Simulation summary

r2SCAN+rVV10 predicts that rutile-structured TiO2 with 2 boron substituted for titanium and 1 missing oxygen atom per 8 formula units (minimum-energy configuration among those examined, symmetry P1, at zero applied stress) (remark: not checked against measurements; the rutile cell is probably only metastable) has an effective coordination number of B of 3, a largest displacement of B from its ideal site of 1.09 Å and a largest displacement of O from its ideal site of 0.39 Å. r2SCAN+rVV10 gives B-doped monoclinic ZrO2 (P21/c) with B on 12.5% of cation sites and charge-compensating vacancies on 3.12% of O sites (zero external stress, random alloy modelled by one Zr28B4O62 SQS) an effective coordination number of B of 3.0, a mean bond length of B of 1.383 Å, an effective coordination number of Zr of 6.5, a mean bond length of Zr of 2.132 Å, an effective coordination number of O of 2.9 and a mean bond length of O of 1.983 Å.